| Crystal | Space group | Case | Method | Remark | Result |
|---|---|---|---|---|---|
| Cr2Ga0.5Ge0.5C | P63/mmc | random alloy | DFT-r2SCAN | - | energy of mixing -2.1 meV per atom; interaction parameter of mixing Ω_mix -0.034 eV per shared site; net spin magnetic moment per atom 0.00 μB per atom; ρ_calc 6.59 g/cm3; deviation from Vegard's law, (V − V_Vegard)/V_Vegard -0.8 % |
| Gd4Al4O11 (001) | #6 | top layer 2 O, then Gd and Al2O, from the bulk band edges | DFT-HSE06 | - | ionization potential (IP) 3.97 eV |
| Ba3Ag4Bi4 (100) | #71 | top layer Ba3Ag4Bi4, then Ba3Ag4Bi4 | r2SCAN+rVV10 | - | surface energy 0.84 J m-2 |
| K2Cd(SeO3)2 | R-3m | Cd on K's site | r2SCAN with HSE06 band edges | - | ZPL energy for hole capture by the 0 charge state 3.13 eV; lattice reorganization energy λ (h⁺ capture, initial q = 0) 1.13 eV; average phonon energy ⟨ħω⟩ for hole trapping at a defect of charge 0 38 meV; classical hole capture barrier from the configuration coordinate diagram (initial charge 0) 0.89 eV; PL peak position for radiative hole capture by the 0 charge state 2.00 eV; free-to-bound emission linewidth at 300 K (hole capture in charge state 0) 0.62 eV |
| BaThBr6 | #51 | point defect Se_Br, crystallographic site 4i, (x, y, z) = (0.07, 0, 0.86) | DFT-HSE06 | - | (3+/1+) CTL above the VBM 0.34 eV; (3+/1+) CTL below the CBM 3.65 eV; (1+/0) CTL above the VBM 1.39 eV; (1+/0) CTL below the CBM 2.60 eV; (0/1−) CTL above the VBM 1.69 eV; (0/1−) CTL below the CBM 2.31 eV |
| CaPdPt2O6 (001) | #65 | top layer a half-occupied layer of Pt2O2, then CaPdO4, from the bulk band edges | DFT-HSE06 | - | ionization potential (IP) 6.31 eV |
| TiCl3 (titanium trichloride) | #2 | - | r2SCAN+U+rVV10 | - | monolayer thickness excluding van der Waals radii 2.83 Å; center-to-center distance between adjacent layers in the bulk 5.82 Å; closest interlayer contact distance 3.63 Å |
| Ti3Te4 | C2/m | dilute Pt solute | r2SCAN+rVV10 | it replaces Te; with a chemical potential of -1.14 eV for the replaced atom | impurity solution energy relative to its pure element 0.28 eV |
| KCuZrSe3 (010) | #63 | top layer a half-occupied layer of K, then 2 Se, from the bulk band edges | DFT-r2SCAN | - | ionization potential (IP) 2.05 eV |
| Hf2N2S | #164 | point defect V_N | DD-RSH-CAM | further charges may be stable | (3+/2+) CTL above the VBM 0.50 eV; (3+/2+) CTL below the CBM 1.39 eV; (2+/1+) CTL above the VBM 0.66 eV; (2+/1+) CTL below the CBM 1.23 eV; (1+/0) CTL above the VBM 1.88 eV; (1+/0) CTL below the CBM 0.01 eV |
| ZrSiO4 (zirconium silicate) | #141 | (Al_Si + F_O) complex | DFT-r2SCAN | - | pairing energy (> 0 is attractive) for (Al_Si-F_O)× from Al_Si′ + F_O• 1.04 eV; pairing energy (> 0 is attractive) for (Al_Si-F_O)′ from Al_Si′ + F_O× 0.76 eV |
| ZnTaO3F | #2 | point defect Ta_Zn | DFT-HSE06 | - | (0/1−) CTL above the VBM 5.02 eV; (0/1−) CTL below the CBM 0.96 eV |
| Nd(SO4)(OH) (neodymium hydroxysulfate) | #14 | point defect F_O, 4e site at (0.24, 0.59, 0.04), most favorable growth conditions for the defect | r2SCAN with HSE06 band edges | - | formation energy E_f of the defect with charge +1 for a Fermi level at the top of the valence band -2.32 eV; formation energy E_f of the defect with charge 0 for a Fermi level at the top of the valence band 3.31 eV; formation energy E_f of the defect with charge -1 for a Fermi level at the top of the valence band 7.62 eV |
| rutile tin dioxide | - | point defect C_Sn | r2SCAN with HSE06 band edges | further charges may be stable | emission bandwidth at 300 K for electron capture by a center of charge +1 0.54 eV |
| TlBiS2 | R-3m | S on Bi's site | r2SCAN+rVV10 with HSE06 band edges | - | emission bandwidth at 300 K for electron capture by a center of charge 0 0.28 eV |
| K3AlP2 | #2 | point defect Al_i, at the chemical potential limit most favorable to the defect | r2SCAN+rVV10 with HSE06 band edges | - | formation energy ΔEf with the Fermi level at the center of the bandgap 1.75 eV |